At the DFT (LDA) level, Y$_\text{Te}$ (site 3 of 3) in monoclinic As$_{2}$Te$_{3}$ (on 1 of 18 sublattice sites) (remark: doubtful: it includes the strain energy of another functional's geometry) shows a ΔE$_{sub}$ of -1.6 eV.